Simulation summary

1. low-density non-crystalline InGaZnO4 (mass density 4.75 g/cm³), O atom (bonded to 3 Ga; 3.39 Å from the defect) at an O vacancy (charge 0; the missing O was bonded to 1 In, 1 Ga and 1 Zn; nearest metals In at 1.5 Å, Zn at 1.7 Å, Ga at 2.7 Å, Zn at 2.9 Å and Zn at 3.5 Å): LAK on r²SCAN geometries (remark: such values missed their lab check; a learned potential made the glass; includes a lasting rearrangement of the glass) ¹⁷O quadrupolar coupling constant C_Q 3.01 MHz
2. silanol-terminated SiO2 (α-cristobalite, (101) face) with 4.9 single ≡Si–OH sites per nm², Cl atom (in Cl3HOW; bonded to W; one of 2 alike) of the adsorbed product of the step O-WCl4* + H2O → O-WCl3(OH)* + HCl (earlier: WCl5 binds at O-H and loses Cl as HCl), adsorbate coverage of 0.61 per nm²: PBEsol ΔSCF on r²SCAN+rVV10 geometries (remark: its lab check passed, but had no case like this; the product may have lower forms) Cl 2p3/2 binding energy (referenced to the vacuum level of the adsorbate-free surface, calibrated to one measured line) 204.80 eV